Calculated properties

Experiment gives Ca4GdO(BO3)3 (Cm) a size of the birefringence of 0.035 (single crystal, at 532 nm). With HSEsol, we obtain for Ca₄GdO(BO₃)₃ [Cm] (remark: of the electrons alone, at long wavelengths) an index of refraction (n) of 1.72 and a birefringence δ of 0.0345. With r²SCAN+rVV10 with independent particles and HSE06's gap, we obtain for BiSbTeSe₂ [R3m] (structure relaxed with r2SCAN+rVV10) (remark: at long wavelengths) an index of refraction (n) of 4.72 and a birefringence δ of 0.370.